Relaxed structures from a DFT study of Bi on Ge's site next to Bi on Ge's site in Ge (Fd-3m)

They can include metastable forms and reference structures, such as a clean host or a free molecule. Learned potentials proposed many of the starting structures, and made any amorphous part.

A periodic cell (Bi2Ge254), relaxed in r2SCAN:
256
Lattice="-11.352 11.352 11.352 11.352 -11.352 11.352 11.352 11.352 -11.352" pbc="T T T"
Ge 11.352 11.349 -8.511
Ge 9.933 9.93 -7.091
Ge 7.109 12.745 -7.049
Ge 5.677 8.497 -5.659
Ge 11.352 8.513 -5.675
Ge 5.673 14.187 -5.665
Ge 8.533 11.341 -5.645
Ge 7.091 4.254 -4.253
Ge 9.926 7.097 -4.258
Ge 18.442 4.253 -4.248
Ge 4.257 7.085 -4.247
Ge 7.094 9.926 -4.247
Ge 4.254 12.768 -4.249
Ge 8.511 2.837 -2.836
Ge 5.673 5.671 -2.832
Ge 11.343 5.678 -2.84
Ge 2.838 8.512 -2.837
Ge 8.51 8.511 -2.831
Ge 5.675 11.349 -2.834
Ge 2.835 14.19 -2.834
Ge 8.512 14.189 -2.835
Ge 5.675 17.026 -2.835
Ge 15.373 4.415 -1.577
Ge 7.093 1.422 -1.414
Ge 4.254 4.256 -1.418
Ge 9.928 4.257 -1.419
Ge 1.42 7.097 -1.419
Ge 7.091 7.091 -1.415
Ge 12.733 7.131 -1.424
Ge 4.256 9.933 -1.417
Ge 9.915 9.949 -1.419
Ge 1.418 12.771 -1.417
Ge 7.09 12.774 -1.418
Ge 4.259 15.604 -1.418
Ge 1.435 18.43 -1.42
Bi 17.738 3.549 -0.711
Ge 2.837 0.002 0.001
Ge 8.51 -0.003 0
Ge 0.006 2.842 -0.004
Ge 5.675 2.842 -0.004
Ge 11.341 2.835 0.003
Ge 2.837 5.678 0
Ge 8.511 5.674 0.001
Ge 14.11 5.726 0.032
Ge 5.674 8.514 0.001
Ge 11.328 8.541 -0.002
Ge 0.045 8.56 -0.002
Ge 2.855 11.37 0.001
Ge 8.503 11.361 0.003
Ge -0.001 14.188 0.001
Ge 5.68 14.194 0.001
Ge 2.846 17.018 0.003
Ge 0.026 19.842 -0.002
Bi 15.81 1.619 1.218
Ge 7.092 -1.419 1.42
Ge -1.41 1.421 1.417
Ge 4.255 1.429 1.409
Ge 9.924 1.416 1.422
Ge 1.42 4.26 1.422
Ge 7.094 4.252 1.417
Ge 12.725 4.271 1.445
Ge 4.256 7.094 1.419
Ge 9.919 7.106 1.413
Ge -1.341 7.174 1.444
Ge 7.088 9.937 1.419
Ge 1.447 9.961 1.423
Ge -1.42 12.771 1.419
Ge 4.266 12.781 1.421
Ge 1.422 15.602 1.418
Ge -1.408 18.434 1.413
Ge 2.837 -2.836 2.835
Ge 8.513 -2.839 2.837
Ge 5.675 0.018 2.82
Ge 11.344 -0.001 2.84
Ge 2.837 2.837 2.836
Ge 8.51 2.838 2.841
Ge 0.015 5.684 2.849
Ge 5.673 5.666 2.829
Ge 11.321 5.695 2.849
Ge -2.831 8.53 2.849
Ge 2.841 8.516 2.839
Ge 8.505 8.514 2.831
Ge 14.187 8.515 2.841
Ge 0.001 11.355 2.839
Ge 5.674 11.354 2.839
Ge 2.84 14.189 2.839
Ge -0.001 17.019 2.831
Ge -2.819 19.836 2.849
Ge 17.078 -0.077 2.915
Ge -2.788 2.807 2.917
Ge 14.113 2.888 2.915
Ge 4.252 -1.391 4.229
Ge 7.095 7.078 4.241
Ge 9.933 9.923 4.246
Ge -1.437 15.61 4.241
Ge 1.408 18.448 4.245
Ge 7.094 -4.255 4.255
Ge 12.767 -4.26 4.26
Ge 9.929 -1.422 4.26
Ge 15.601 -1.448 4.286
Ge 1.42 1.421 4.258
Ge 7.092 1.419 4.258
Ge 12.741 1.411 4.286
Ge -1.383 4.262 4.295
Ge 4.257 4.251 4.253
Ge 9.923 4.256 4.264
Ge 15.583 4.271 4.302
Ge -4.252 7.131 4.294
Ge 1.43 7.096 4.267
Ge 12.767 7.096 4.26
Ge -1.419 9.945 4.267
Ge 4.258 9.932 4.256
Ge 1.417 12.773 4.256
Ge 7.098 12.768 4.256
Ge 4.253 15.612 4.256
Ge -4.258 18.437 4.264
Ge 5.677 -2.792 5.63
Ge 5.678 8.49 5.65
Ge -0.024 14.192 5.649
Ge 8.51 -5.68 5.679
Ge 14.19 -5.677 5.678
Ge 11.349 -2.841 5.679
Ge 2.837 0.003 5.675
Ge 8.513 0.001 5.678
Ge 14.188 -0.001 5.684
Ge 0.026 2.84 5.7
Ge 5.675 2.837 5.677
Ge 11.334 2.839 5.693
Ge -2.837 5.678 5.685
Ge 2.845 5.667 5.676
Ge 8.507 5.673 5.68
Ge 14.179 5.695 5.706
Ge -5.675 8.54 5.7
Ge -0.001 8.513 5.676
Ge 11.351 8.515 5.677
Ge 2.835 11.349 5.676
Ge 8.521 11.341 5.661
Ge -2.848 11.36 5.676
Ge -5.678 14.189 5.676
Ge 5.68 14.194 5.67
Ge -2.842 17.022 5.68
Ge 2.826 17.036 5.66
Ge 4.231 -4.178 7.016
Ge 12.772 -7.095 7.093
Ge 9.93 -4.26 7.098
Ge 1.408 -1.407 7.095
Ge 7.094 -1.417 7.093
Ge 12.767 -1.422 7.099
Ge -1.408 1.426 7.108
Ge 4.257 1.419 7.096
Ge 9.922 1.42 7.105
Ge -4.257 4.257 7.1
Ge 1.435 4.258 7.113
Ge 7.091 4.254 7.099
Ge 12.764 4.256 7.105
Ge -7.089 7.106 7.108
Ge -1.418 7.097 7.101
Ge 4.263 7.082 7.084
Ge 9.934 7.089 7.094
Ge -4.257 9.949 7.113
Ge 1.415 9.93 7.095
Ge 7.1 9.896 7.059
Ge -7.096 12.771 7.096
Ge -1.433 12.777 7.084
Ge 4.258 12.773 7.086
Ge 1.381 15.614 7.059
Ge 5.62 -5.591 8.429
Ge 14.189 -8.514 8.513
Ge 11.349 -5.68 8.518
Ge 2.826 -2.822 8.506
Ge 8.51 -2.84 8.518
Ge -0.001 0.008 8.523
Ge 5.676 -0.001 8.513
Ge 11.35 0.001 8.515
Ge 2.847 2.836 8.524
Ge 8.508 2.836 8.52
Ge -0.004 5.67 8.518
Ge 5.675 5.673 8.516
Ge 11.348 5.672 8.52
Ge -8.507 8.514 8.523
Ge -2.845 8.511 8.518
Ge 2.826 8.484 8.495
Ge 8.515 8.505 8.512
Ge -0.031 11.341 8.495
Ge 5.644 11.273 8.464
Ge -5.679 11.361 8.524
Ge 2.758 14.159 8.464
Ge 7.253 12.536 9.775
Ge 9.924 -7.099 9.938
Ge 7.09 -4.266 9.938
Ge 4.254 -1.418 9.93
Ge 9.935 -1.417 9.933
Ge 1.422 1.42 9.94
Ge 7.094 1.417 9.934
Ge -1.423 4.254 9.936
Ge 4.259 4.256 9.938
Ge 9.929 4.254 9.936
Ge -4.261 7.091 9.936
Ge 1.411 7.086 9.934
Ge 7.095 7.09 9.933
Ge -7.095 9.937 9.94
Ge -1.429 9.926 9.934
Ge 4.231 9.888 9.919
Ge 9.969 9.896 9.928
Ge 1.373 12.745 9.919
Ge -9.932 12.768 9.93
Ge 5.68 -2.832 11.348
Ge 5.68 2.837 11.348
Ge 2.761 11.275 11.302
Ge 8.599 -5.591 11.407
Ge 2.84 -0.001 11.353
Ge 8.515 -0.001 11.352
Ge -0.001 2.837 11.354
Ge -2.844 5.671 11.354
Ge 2.835 5.672 11.352
Ge 8.512 5.673 11.353
Ge -5.677 8.514 11.354
Ge -0.018 8.497 11.351
Ge 5.673 8.504 11.355
Ge 8.564 11.273 11.384
Ge 4.258 -4.248 12.769
Ge 1.418 -1.418 12.77
Ge 7.098 -1.418 12.774
Ge -1.42 1.419 12.772
Ge 4.266 1.417 12.761
Ge -4.258 4.256 12.774
Ge 1.418 4.255 12.772
Ge 7.09 4.256 12.768
Ge -7.095 7.094 12.771
Ge -1.43 7.085 12.771
Ge 4.254 7.087 12.774
Ge -9.933 9.932 12.77
Ge 1.389 9.904 12.779
Ge 7.109 9.888 12.797
Ge 7.253 -6.937 13.007
Ge 0.001 -0.001 14.187
Ge 5.674 -0.001 14.188
Ge -2.837 2.838 14.191
Ge 2.855 2.837 14.173
Ge 8.503 2.835 14.181
Ge -5.676 5.678 14.191
Ge -0.002 5.675 14.189
Ge 5.675 5.672 14.193
Ge 2.836 8.506 14.192
Ge 5.644 -5.626 14.269
Ge 4.258 -1.418 15.61
Ge 1.447 1.415 15.581
Ge 7.088 1.42 15.605
Ge -1.417 4.257 15.607
Ge 4.256 4.255 15.61
Ge 2.841 -0.001 17.026
Ge 0.045 2.84 16.982
Ge 1.43 -1.429 18.447
Ge -1.341 1.394 18.369
Ge -2.753 2.783 19.781
Ge 0.015 -0.011 19.858
